[r2SCAN meta-GGA] Ag2CdSiS3Te (Cm), (010) face, 3.9 Å slab: conduction band minimum below the vacuum level = 3.59 eV
[HISS] Cd2Hg3S2Te3 (R3m), (11-20) surface, 6.6 Å film: calculated E_g^dir = 1.967 eV